Calculated properties

We ran OFR2 on CaSe2O5 (C2/c) and found that its calculated band gap is 3.39 eV. When NaHgS (C2/m) is calculated with WC, the calculated band gap is 1.69 eV. When MnPd2Al4 (R-3m) (FM spin arrangement) is calculated with DFT-HSE06, the calculated band gap is 0.00 eV. When Zr2Ti4FeAs2 (Amm2) (on the lattice of Hf4Zr2FeAs2) is calculated with DFT-HSE06, the calculated band gap is 0.00 eV. When CuW8 (I4/mmm) is calculated with DFT-PBEsol, the calculated band gap is 0.00 eV. When PuIn3 (Pm-3m) is calculated with HSE12s (remark: not the ground state), the calculated band gap is 0.00 eV. When CS2 (P-3m1) is calculated with rVV10, the calculated band gap is 0.00 eV. We ran DFT-r2SCAN on Rb2In2As2O (C2/m) and found that its calculated band gap is 1.25 eV. When C4H12I4N2 (P-1) (at 3 gigapascals) is calculated with HSE06+D3, the calculated band gap is 2.65 eV. We ran DFT-HSE06 on Mg2Pd6B (Fm-3m) and found that its calculated band gap is 0.00 eV. When Sc2InB2N5 (R3m) (at 1.5 gigapascals) is calculated with DFT-PBEsol, the calculated band gap is 0.00 eV. We ran WC on TiRuRhAl (F-43m) and found that its calculated band gap is 0.00 eV.